Computed values

Li2AuP (F-43m)
functional: HSE06 with spin-orbit coupling
E_inv (HSE06, negative for inverted bands): -0.60 eV